Simulation summary

HSE06+D3 gives As4S4SiSn3 in P1 a ρ of 4.133 g/cm^3, an average nearest-neighbor distance of 2.367 Å, a cell parameter a of 6.603 Å, a lattice parameter b of 7.078 Å, a unit-cell parameter c of 7.942 Å and a mean bond length at the Si site for 4-fold coordination of 2.284 Å.

r²SCAN gives Co2Ga4Hf3 in P-6 a formation enthalpy of -0.5 eV per atom.

GGA-PBEsol predicts that Bi2Li3Tb in P-3m1 has a net magnetization of 1.0 μB per atom.

r²SCAN gives famatinite-type AsCu3Se4 a cell parameter a of 5.564 Å and a unit-cell parameter c of 11.07 Å. Measurements on it find a = 5.57, c = 10.957 Å (298 K).

PET-OMAD-S (machine-learned potential) predicts that the (010) surface of Ti2GaSi3 in Amm2 (7.1 Å film) has a γ_surf of 2.1 J m-2.

r²SCAN gives Fe3H2Na3O22Se6 in P1 (dopants on nearby sites) (remark: doubtful) a calculated largest energy gap near the Fermi level of 0.977 eV.

GGA-PBEsol predicts that a (110)-oriented film of HgSb2 (about 10 Å thick, with phosphorus in place of the outermost antimony) has an average nearest-neighbor distance of 2.602 Å, a height difference Δz between the highest and lowest atoms of 7.756 Å and a distance from a substituent to the closest unsubstituted atom of the slab of 2.540 Å.

r²SCAN predicts that a neutral Au interstitial in Au2InAl3 in P-4m2 (24-atom cell, from the pure elements) has a defect formation enthalpy ΔH_f of 1.0 eV.

HSE03 gives SeZn(100) surface in Pmmn (6.0 Å thin film) a calculated energy gap of 2.7 eV. As measured, bulk SeZn (zincblende, F-43m) has a band gap of 2.71 eV (300 K).

GGA-PBEsol predicts that the (10-10) surface of IrNi in R-3m (4.6 Å film) has a N(E) within ~0.2 eV of E_F of 2.013 states/eV per atom.

r²SCAN gives V2Pt in I4/mmm a cell parameter a of 2.654 Å, a unit-cell parameter c of 11.89 Å, a ρ of 11.78 g/cm^3, an average nearest-neighbor distance of 2.654 Å and a separation of the closest pair of atoms of 2.654 Å.

GGA-PBEsol predicts that wurtz-stannite Ag2CdS4Si (remark: doubtful) has a static relative permittivity of 10.

r²SCAN predicts that Al2SiTe in I-42d has a formation enthalpy of -0.2 eV per atom.

GGA-PBEsol gives Sr2CuGe2 in C2/m a compression modulus of 47 GPa.

TM predicts that neutral interstitial N in pyrite-type N2Pd (48-atom host supercell, Pd-rich regime) (remark: doubtful: it includes the strain energy of another functional's geometry) has a defect formation enthalpy ΔH_f of 2.4 eV.

r²SCAN gives Se substituting for I in AgBa2IO6 in R-3 (1 out of 4) (remark: doubtful) a substitution energy of 0.4 eV.